Calculated properties

Within PBE, CsCl-type SiCo (Pm-3m) is found to have a net spin moment of 0.3 μ_B/atom. Within PET-MAD-S 1.6 (machine-learned potential), CuTlSSe (Pmm2) is found to have a minimum optical phonon frequency ω_min at the Γ point (imaginary modes negative) of 45.33 cm-1. ordered CuTe0.5Se0.5 (P3m1) was studied in PBE, where its average volume per atom equals 23 A^3/atom. ZrNbN2 (Amm2) was studied in SevenNet-0 (machine-learned potential), where its average volume per atom equals 11 A^3/atom. CoCuNiSn (F-43m) was studied in LDA, where its calculated bandgap equals 0.0 eV. Within optB88-vdW, Na3As (Fm-3m) (-1.5% uniaxial strain along [110]) is found to have an elastic strain energy of 0.472 meV per atom and a σ_uniaxial (tensile > 0) of -0.464 GPa. Within PBEsol, ScAlO3 (R3c) (under uniaxial strain of -3.6% in the [0001] direction) (remark: without LO-TO splitting) is found to have an ω_max(Γ) of 726 cm-1. Mg2ZnO3 (P-3m1) (+1.6% uniaxial strain along [0001]) was studied in r2SCAN, where its length of lattice vector a equals 2.982 Å, its unit-cell edge length c equals 7.423 Å, its ρ_calc equals 4.705 g/cm3, its avg. NN distance r_NN equals 2.111 Å, its shortest O–neighbor distance in the first coordination shell equals 2.102 Å and its d_max from O to its first coordination shell equals 2.143 Å. Within r2SCAN, Sn2Si3C4Ge (Cm) (+3% (001) biaxial strain) is found to have a length of lattice vector a of 6.104 Å, a cell parameter along the b axis of 3.529 Å, a unit-cell edge length c of 14.29 Å, a ρ_calc of 4.820 g/cm3, an avg. NN distance r_NN of 2.040 Å and an ε_⊥ (normal to the (001) plane) of -1.011 %. CsBa2Br5 (I4/mcm) was studied in LDA, where its calculated lowest direct band-gap energy E_dir equals 4.130 eV. Within PBE, HfMoSi2C4 (P3m1) is found to have an average volume per atom of 12 A^3/atom. PbSi5C3Ge3 (P3m1) was studied in PBE (remark: doubtful), where its DOS within ~0.4 eV of E_F equals 0.272 states/eV per atom. A free-standing 2D crystal of TaWMoS6 (strained +2.4% along both in-plane axes) was studied in r2SCAN, where its calculated bandgap equals 0.0 eV. Ru2PtNiGe4 (Pm) (-2% uniaxial strain along [100]) was studied in PBEsol, where its average volume per atom equals 15 A^3/atom. A free-standing 2D crystal of Mn2FeO6 was studied in r2SCAN (remark: not the ground state), where its DOS within ~0.2 eV of E_F equals 0.589 states/eV per atom, its spin polarization near the Fermi level equals 92.73 % and its largest on-site spin moment equals 3.509 Bohr magnetons. Within PBE, CsFeS2 (Immm) (under uniaxial strain of +1.5% in the [010] direction) (remark: doubtful: it relaxed to a cell whose proportions differ from the given one's by over 8%) is found to have a m_e* of 3.20 m_e. NaMnVF6 (P4_2nm) was studied in LAK, where its net spin moment equals 0.8 μ_B/atom. Within r2SCAN, KAu3S2 (C2/m) is found to have an average volume per atom of 26 A^3/atom. Within GFN1-xTB (tight binding), NbSSe (P-3m1) is found to have a DOS within ~0.2 eV of E_F of 1.518 states/eV per atom. Within PBE, ZrCoAl (Amm2) is found to have a length of lattice vector a of 8.116 Å, a cell parameter along the b axis of 5.190 Å and a unit-cell edge length c of 8.834 Å. Within PET-OMAD-S (machine-learned potential), ZrWO5 (Amm2) is found to have a minimum optical phonon frequency ω_min at the Γ point (imaginary modes negative) of -117.9 cm-1. Within PBEsol, spinel Y2CdS4 (Fd-3m) (at a pressure of 0.5 GPa) (remark: without LO-TO splitting) is found to have an ω_max(Γ) of 336 cm-1. Within PBE, Ga6PAs5 (P3m1) is found to have a formation enthalpy of -0.3 eV/atom. Within PET-OMat-S (machine-learned potential), rhombohedral Cr2Se3 is found to have a formation enthalpy of -0.5 eV/atom. Measurements on Cr2Se3 (phase not stated) find a formation enthalpy of -268 kJ/mol (derived from transport rate data, chemical transport rates).